First-principles data

Compound, System, Theory, Shortest bond length Zr-O [Å], Longest bond length Zr-O [Å], Bond length Zr-O (to the adsorbate) [Å]
"hydroxylated monoclinic ZrO2(-111), with 4.5 bridging OH per nm²", "surface Zr atom (bonded to 7 O, and to O of the adsorbate; 1.2 Å below the adsorbate-free surface's top heavy atom) beside intact adsorbed RuCpEt(CO)2, coverage 0.75 per nm²", r2SCAN+rVV10, 2.09, 2.44, 2.59